Simulation summary

Formula & Case & Functional & Largest spin moment on one atom [μB] \\
\hline
VPt$_{2}$SSe$_{5}$ & 2D sheet & GAM & 1.453 \\